{"compound": "HfO2(001) (monoclinic, clean surface)", "system": "Cl atom (bonded to 2 Hf of the surface) of reacted TaCl5 (split into Cl4Ta (on Hf and O) and Cl (on Hf)), 0.95 nm⁻² coverage", "method": "HSE06 ΔSCF on r2SCAN+rVV10 geometries", "remark": "not checked against measurements; the surface is metastable, as it has a lower form; other products may be lower", "Cl 2p3/2 binding energy shift with respect to the mean Cl bonded to Ta in the free TaCl5 molecule (5 atoms) [eV]": -1.64}
{"compound": "fluorinated anatase TiO2 (101) with 5.2 terminal F per nm² plus 5.2 bridging F per nm²", "system": "Cl atom (in Cl2MoO2; bonded to Mo; one of 2 alike) of reacted MoO2Cl2 (turned into Cl2FMoO2 (with F from the slab, on F and Ti)), 0.86 nm⁻² coverage", "method": "HSE06 ΔSCF on r2SCAN+rVV10 geometries", "remark": "not checked against measurements; other products may be lower", "ΔBE(Cl 2p3/2) vs. Cl bonded to Mo in MoO2Cl2(g) [eV]": -0.99}
{"compound": "bare Ge(100) in the p(2×2) buckled-dimer reconstruction", "system": "Cl atom (in Cl5Si2; bonded to Si; Cl-Si 2.08 Å) of reacted Si2Cl6 (split into Cl5Si2 (on Ge) and Cl (on Ge)), 0.78 nm⁻² coverage", "method": "PBEsol ΔSCF on r2SCAN+rVV10 geometries", "remark": "not checked against measurements; other products may be lower", "ΔBE(Cl 2p3/2) vs. Cl bonded to Si in Si2Cl6(g) [eV]": -1.63}
{"compound": "α-cristobalite SiO2(101) with 4.9 single silanols per nm²", "system": "Cl atom (in C6H18ClInSbSi2; bonded to In; accepting an H bond from O) of the adsorbed product of the step O-InCl2* + Sb(SiMe3)3 → O-InCl(Sb(SiMe3)2)* + SiMe3Cl (earlier: InCl3 monomer binds at O-H and loses Cl as HCl), coverage 0.61 per nm²", "method": "r2SCAN ΔSCF on r2SCAN+rVV10 geometries", "remark": "not checked against measurements; the product may have lower forms; less sure, as electrons probably drifted into a level that the hole pulls down", "ΔBE(Cl 2p3/2) vs. Cl bonded to In in InCl3(g) [eV]": -1.53, "final-state contribution to the Cl 2p3/2 core-level shift relative to Cl bonded to In in gas-phase InCl3 [eV]": -0.91}
{"compound": "clean (110) surface of tantalum", "system": "Cl atom (bonded to 3 Ta of the surface; one of 2 alike) of the adsorbed product of the step WCl4* → WCl3* + Cl* (earlier: WCl5 dissociates at its bond to Cl), 0.81 nm⁻² coverage", "method": "PBEsol ΔSCF on r2SCAN+rVV10 geometries", "remark": "not checked against measurements; the product may have lower forms", "ΔBE(Cl 2p3/2) vs. Cl bonded to H in HCl(g) (adsorbate-free surface work function Φ added) [eV]": -2.77}
{"compound": "clean (110) surface of molybdenum", "system": "Cl atom (in Cl3OW; bonded to W, and to 2 Mo of the surface) of reacted WOCl4 (split into Cl3OW (on Mo) and Cl (on Mo)), 0.89 nm⁻² coverage", "method": "r2SCAN ΔSCF on r2SCAN+rVV10 geometries", "remark": "not checked against measurements; other products may be lower", "ΔBE(Cl 2p3/2) vs. Cl bonded to W in WOCl4(g) (adsorbate-free surface work function Φ added) [eV]": -1.62, "Cl 2p3/2 BE shift, initial-state part (adsorbate-free surface WF added, reference: Cl bonded to W in gas-phase WOCl4) [eV]": 0.97, "electronic relaxation part of the work-function-corrected chlorine 2p3/2 XPS shift vs. Cl attached to W in WOCl4 vapour (Φ of the adsorbate-free surface added) [eV]": -2.59}
{"compound": "clean (0001) surface of cobalt", "system": "Cl atom (bonded to 3 Co of the surface) of adsorbed atomic Cl, 1.19 nm⁻² coverage", "method": "RPBE ΔSCF on r2SCAN+rVV10 geometries", "remark": "not checked against measurements", "ΔBE(Cl 2p3/2) vs. Cl bonded to H in HCl(g) (adsorbate-free surface work function Φ added) [eV]": -3.86}
{"compound": "hydroxylated α-Al2O3(0001) surface with 15.3 bridging OH groups per nm²", "system": "Cl atom (bonded to Ta; accepting 2 H bonds from O; one of 5 alike) of intact adsorbed TaCl5, 0.73 nm⁻² coverage", "method": "r2SCAN ΔSCF on r2SCAN+rVV10 geometries", "remark": "not checked against measurements; a bond of the surface opens", "Cl 2p3/2 binding energy shift with respect to the mean Cl bonded to Ta in the free TaCl5 molecule (5 atoms) [eV]": -2.72, "initial-state contribution to the Cl 2p3/2 core-level shift relative to Cl bonded to Ta in gaseous TaCl5, a mean over 5 such atoms [eV]": -1.89, "core-hole screening (final-state) term of the Cl 2p3/2 shift relative to Cl bonded to Ta in gaseous TaCl5, a 5-atom average [eV]": -0.83}
{"compound": "clean CoSi2(111) with the surface stacking sequence Si/Co/Si", "system": "Cl atom (bonded to P; one of 3 alike) of intact adsorbed PCl3, 0.91 nm⁻² coverage", "method": "RPBE ΔSCF on r2SCAN+rVV10 geometries", "remark": "not checked against measurements; at best metastable, as a reacted form is lower", "ΔBE(Cl 2p3/2) vs. Cl bonded to P in PCl3(g) (adsorbate-free surface work function Φ added) [eV]": -2.24}
{"compound": "pristine In0.5Ga0.5As (110) facet", "system": "Cl atom (bonded to Cl, and to Ga of the surface) of intact adsorbed Cl2, 0.69 nm⁻² coverage", "method": "HSE06 ΔSCF on r2SCAN+rVV10 geometries", "remark": "not checked against measurements; the alloy is an ordered stand-in; at best metastable, as a reacted form is lower; less sure, as electrons probably drifted into a level that the hole pulls down", "ΔBE(Cl 2p3/2) vs. Cl bonded to Cl in Cl2(g) [eV]": -3.99}
{"compound": "clean (111) surface of silver", "system": "Cl atom (bonded to 3 Ag of the surface) of the adsorbed product of the step MoCl5 → MoCl4* + Cl*, 0.87 nm⁻² coverage", "method": "PBEsol ΔSCF on r2SCAN+rVV10 geometries", "remark": "not checked against measurements; may be in another magnetic state; the product may have lower forms", "ΔBE(Cl 2p3/2) vs. Cl bonded to H in HCl(g) (adsorbate-free surface work function Φ added) [eV]": -5.87}
{"compound": "fluorinated wurtzite ZnO(10-10), with 11.9 F per nm²", "system": "Cl atom (in ClH2Si; bonded to Si) of reacted SiH2Cl2 (split into ClFH2Si (with F from the slab, with no bond to the surface) and Cl (on Zn)), coverage 0.75 per nm²", "method": "HSE06 ΔSCF on r2SCAN+rVV10 geometries", "remark": "not checked against measurements; the surface is metastable, as it has a lower form; other products may be lower", "ΔBE(Cl 2p3/2) vs. Cl bonded to Si in SiH2Cl2(g) [eV]": -0.14}
{"compound": "bare TiN(100)", "system": "Cl atom (bonded to W) of intact adsorbed WCl5, coverage 0.86 per nm²", "method": "PBEsol ΔSCF on r2SCAN+rVV10 geometries", "remark": "not checked against measurements; a charge-transfer final state, so the main line may lie higher", "ΔBE(Cl 2p3/2) vs. Cl bonded to H in HCl(g) (adsorbate-free surface work function Φ added) [eV]": -6.74}
{"compound": "Ru(0001)-(2×2) with 0.25 ML of O in hcp sites", "system": "Cl atom (bonded to Ta; one of 2 alike) of intact adsorbed TaCl5, 0.99 nm⁻² coverage", "method": "r2SCAN ΔSCF on r2SCAN+rVV10 geometries", "remark": "not checked against measurements", "ΔEB(Cl 2p3/2) + Φ(adsorbate-free surface), relative to the average over 5 Cl bonded to Ta in gaseous TaCl5 [eV]": -2.86, "initial-state part of the Cl 2p3/2 shift (relative to Cl bonded to Ta in gaseous TaCl5, a mean over 5 such atoms, after adding the adsorbate-free surface's work function) [eV]": -0.83, "final-state (screening) part of the Cl 2p3/2 shift (relative to Cl bonded to Ta in gaseous TaCl5, a mean over 5 such atoms, after adding the adsorbate-free surface's work function) [eV]": -2.03}
{"compound": "ZrO2(001) (monoclinic, clean surface)", "system": "Cl atom (bonded to 2 Zr of the surface) of reacted SiMe3Cl (split into C3H9Si (on O) and Cl (on Zr)), 0.93 nm⁻² coverage", "method": "PBEsol ΔSCF on r2SCAN+rVV10 geometries", "remark": "not checked against measurements; the surface is metastable, as it has a lower form; other products may be lower", "Cl 2p3/2 binding energy shift relative to Cl bonded to Si in gas-phase trimethylchlorosilane [eV]": -1.18}
{"compound": "bare Pd(111)", "system": "Cl atom (bonded to 3 Pd of the surface; one of 2 alike) of reacted Si2Cl6 (split into Cl3Si (on Pd), 2 × Cl (on Pd) and ClSi (on Pd)), coverage 0.95 per nm²", "method": "r2SCAN ΔSCF on r2SCAN+rVV10 geometries", "remark": "not checked against measurements; other products may be lower", "ΔBE(Cl 2p3/2) vs. Cl bonded to Si in Si2Cl6(g) (adsorbate-free surface work function Φ added) [eV]": -3.31, "Cl 2p3/2 BE shift, initial-state part (adsorbate-free surface WF added, reference: Cl bonded to Si in gas-phase Si2Cl6) [eV]": 0.08, "electronic relaxation part of the work-function-corrected chlorine 2p3/2 XPS shift vs. Cl attached to Si in Si2Cl6 vapour (Φ of the adsorbate-free surface added) [eV]": -3.39}
{"compound": "clean (111) surface of iridium", "system": "Cl atom (bonded to W; Cl-W 2.35 Å) of intact adsorbed WCl6, 0.98 nm⁻² coverage", "method": "RPBE ΔSCF on r2SCAN+rVV10 geometries", "remark": "not checked against measurements; at best metastable, as a reacted form is lower; a charge-transfer final state, so the main line may lie higher", "ΔBE(Cl 2p3/2) vs. Cl bonded to W in WCl6(g) (adsorbate-free surface work function Φ added) [eV]": -2.75}
{"compound": "bare NiAl(110)", "system": "Cl atom (bonded to Nb, and to Al of the surface; one of 4 alike) of intact adsorbed NbCl5, coverage 1.08 per nm²", "method": "r2SCAN ΔSCF on r2SCAN+rVV10 geometries", "remark": "not checked against measurements", "ΔEB(Cl 2p3/2) + Φ(adsorbate-free surface), relative to the average over 5 Cl bonded to Nb in gaseous NbCl5 [eV]": -2.54, "initial-state part of the Cl 2p3/2 shift (relative to Cl bonded to Nb in gaseous NbCl5, a mean over 5 such atoms, after adding the adsorbate-free surface's work function) [eV]": -0.40, "final-state (screening) part of the Cl 2p3/2 shift (relative to Cl bonded to Nb in gaseous NbCl5, a mean over 5 such atoms, after adding the adsorbate-free surface's work function) [eV]": -2.14}
{"compound": "clean (111) surface of platinum", "system": "Cl atom (bonded to 3 Pt of the surface) of reacted HCl (split into Cl (on Pt) and H (on Pt)), 0.94 nm⁻² coverage", "method": "RPBE ΔSCF on r2SCAN+rVV10 geometries", "remark": "not checked against measurements; other products may be lower", "ΔBE(Cl 2p3/2) vs. Cl bonded to H in HCl(g) (adsorbate-free surface work function Φ added) [eV]": -3.31}
{"compound": "clean Si0.5Ge0.5(100)-p(2×2) with buckled dimers", "system": "Cl atom (bonded to Si of the surface) of reacted TiCl4 (split into Cl3Ti (on Ge and Si) and Cl (on Si)), 0.82 nm⁻² coverage", "method": "r2SCAN ΔSCF on r2SCAN+rVV10 geometries", "remark": "not checked against measurements; one random arrangement of the alloy; other products may be lower", "ΔBE(Cl 2p3/2) vs. Cl bonded to Ti in TiCl4(g) [eV]": -2.37, "initial-state contribution to the Cl 2p3/2 core-level shift relative to Cl bonded to Ti in gas-phase TiCl4 [eV]": -0.76, "final-state contribution to the Cl 2p3/2 core-level shift relative to Cl bonded to Ti in gas-phase TiCl4 [eV]": -1.61}
{"compound": "pristine AlN (10-10) facet", "system": "Cl atom (bonded to Cl) of intact adsorbed Cl2, 1.08 nm⁻² coverage", "method": "r2SCAN ΔSCF on r2SCAN+rVV10 geometries", "remark": "not checked against measurements; at best metastable, as a reacted form is lower", "ΔBE(Cl 2p3/2) vs. Cl bonded to Cl in Cl2(g) [eV]": -5.67, "ΔBE_initial(Cl 2p3/2) vs Cl bonded to Cl in gas-phase Cl2 [eV]": -2.63, "final-state contribution to the Cl 2p3/2 core-level shift relative to Cl bonded to Cl in gas-phase Cl2 [eV]": -3.04}
{"compound": "clean β-Ga2O3(010) surface", "system": "Cl atom (bonded to Hf, and to 2 Ga of the surface) of intact adsorbed HfCl4, 0.73 nm⁻² coverage", "method": "r2SCAN ΔSCF on r2SCAN+rVV10 geometries", "remark": "not checked against measurements; the surface is metastable, as it has a lower form; at best metastable, as a reacted form is lower; a bond of the surface opens", "ΔBE(Cl 2p3/2) vs. Cl bonded to Hf in HfCl4(g) [eV]": -0.39, "initial-state contribution to the Cl 2p3/2 core-level shift relative to Cl bonded to Hf in gas-phase HfCl4 [eV]": 1.09, "final-state contribution to the Cl 2p3/2 core-level shift relative to Cl bonded to Hf in gas-phase HfCl4 [eV]": -1.48}
{"compound": "pristine InAs (110) facet", "system": "Cl atom (bonded to In of the surface) of the adsorbed product of the step MoO2Cl2 → MoO2Cl* + Cl*, 0.64 nm⁻² coverage", "method": "PBEsol ΔSCF on r2SCAN+rVV10 geometries", "remark": "not checked against measurements; the product may have lower forms", "ΔBE(Cl 2p3/2) vs. Cl bonded to Mo in MoO2Cl2(g) [eV]": -4.08}
{"compound": "gaseous boron trichloride (BCl3)", "system": "Cl atom (bonded to B; one of 3 alike), isolated molecular species", "method": "all-electron r2SCAN ΔSCF on r2SCAN+rVV10 geometries", "ΔBE(Cl 2p3/2) vs. Cl bonded to H in HCl(g) [eV]": -0.49}
{"compound": "bare Al(111)", "system": "Cl atom (bonded to Al of the surface; one of 2 alike) of reacted Cl2 (split into 2 × Cl (on Al)), coverage 0.91 per nm²", "method": "r2SCAN ΔSCF on r2SCAN+rVV10 geometries", "remark": "not checked against measurements; other products may be lower", "Cl 2p3/2 XPS BE shift (ref. Cl bonded to Cl in Cl2 gas, adsorbate-free surface WF added) [eV]": -5.81, "initial-state component of the Cl 2p3/2 binding-energy shift with respect to Cl bonded to one other Cl in the free Cl2 molecule (vacuum-referenced by adding the adsorbate-free surface's work function) [eV]": -2.78, "core-hole relaxation part of the work-function-corrected ΔEB(Cl 2p3/2) w.r.t. Cl bound to a neighbouring Cl in gas-phase Cl2 (adsorbate-free surface's φ added) [eV]": -3.03}
{"compound": "bare MgO(100)", "system": "Cl atom (bonded to Mg of the surface) of the adsorbed product of the step TiCl4 → TiCl3* + Cl*, coverage 0.71 per nm²", "method": "HSE06 ΔSCF on r2SCAN+rVV10 geometries", "remark": "not checked against measurements; the product may have lower forms", "ΔBE(Cl 2p3/2) vs. Cl bonded to Ti in TiCl4(g) [eV]": -5.29}
{"compound": "bare, distorted (100) surface of cubic TaN", "system": "Cl atom (bonded to Ta of the surface; one of 3 alike) of reacted PCl3 (split into P (on N and Ta) and 3 × Cl (on Ta)), 0.65 nm⁻² coverage", "method": "RPBE ΔSCF on r2SCAN+rVV10 geometries", "remark": "not checked against measurements; the thin slab distorts; the surface is metastable, as it has a lower form; the slab is probably too thin, so it may be 0.4 eV off; other products may be lower", "ΔBE(Cl 2p3/2) vs. Cl bonded to P in PCl3(g) (adsorbate-free surface work function Φ added) [eV]": -4.90}
{"compound": "Si(111), with one F on each top Si atom", "system": "Cl atom (in Cl3Zr; bonded to Zr; one of 3 alike) of reacted ZrCl4 (split into Cl3FZr (with F from the slab, on F) and Cl (on Si)), coverage 0.87 per nm²", "method": "PBEsol ΔSCF on r2SCAN+rVV10 geometries", "remark": "not checked against measurements; an idealized termination; other products may be lower", "ΔBE(Cl 2p3/2) vs. Cl bonded to Zr in ZrCl4(g) [eV]": -0.99}
{"compound": "clean β-Si3N4(0001) surface", "system": "Cl atom (bonded to Ta, and to Si of the surface; Cl-Ta 2.45 Å, Cl-surface Si 2.24 Å; one of 2 alike) of intact adsorbed TaCl5, 0.67 nm⁻² coverage", "method": "PBEsol ΔSCF on r2SCAN+rVV10 geometries", "remark": "not checked against measurements; the surface is metastable, as it has a lower form; partly dissociated, with a bond stretched by over 18%", "Cl 2p3/2 binding energy shift with respect to the mean Cl bonded to Ta in the free TaCl5 molecule (5 atoms) [eV]": -0.01}
{"compound": "GaN(0001) with 0.75 ML OH and 0.25 ML H2O together capping every top Ga atom", "system": "Cl atom (bonded to Ga of the surface; accepting an H bond from O) of reacted SiMe3Cl (split into C3H10OSi (with OH from the slab, with no bond to the surface) and Cl (on Ga)), 0.95 nm⁻² coverage", "method": "PBEsol ΔSCF on r2SCAN+rVV10 geometries", "remark": "not checked against measurements; the slab has an unscreened polarization field; the surface is metastable, as it has a lower form; other products may be lower", "Cl 2p3/2 binding energy shift relative to Cl bonded to Si in gas-phase trimethylchlorosilane [eV]": -1.82}
{"compound": "gaseous chlorine trifluoride (ClF3)", "system": "Cl atom (bonded to 3 F), isolated molecular species", "method": "CCSD(T) with a fixed core hole on r2SCAN+rVV10 geometries", "ΔBE(Cl 2p3/2) vs. Cl bonded to H in HCl(g) [eV]": 5.47}
{"compound": "bare W(110)", "system": "Cl atom (bonded to Al, and to W of the surface) of intact adsorbed AlMe2Cl, coverage 0.88 per nm²", "method": "RPBE ΔSCF on r2SCAN+rVV10 geometries", "remark": "not checked against measurements; at best metastable, as a reacted form is lower", "core-level Cl 2p3/2 binding-energy shift (relative to Cl bonded to Al in gaseous AlMe2Cl, after adding the adsorbate-free surface's work function) [eV]": -1.62}